We ran ωB97X-D3(BJ) on the product complex of the gas-phase reaction CH3CH2SH + Si(OH)3(Si(OH)3) → SiH(OH)3 + Si(OH)3(SCH2CH3) (singlet; second reactant: a molecular model of an oxygen vacancy, which is an Si-Si bond; surface modeled: silica) and found that its d(Si–S) for the bond formed by the reaction is 2.11 Å and its MBO(Si–S) for the bond formed during the reaction is 1.16.
When the gas-phase TS connecting the reactants CH3CH2SH and SiCl(OSiH3)3 with the products HCl and Si(OSiH3)3(SCH2CH3) (singlet path; second reactant: a molecular model of a chloride; surface modeled: silica) is calculated with ωB97X-D3(BJ), the interatomic distance R(Si-S) of the incipient bond is 2.24 Å and the Mayer bond order between the bond-forming Si and S atoms is 0.80.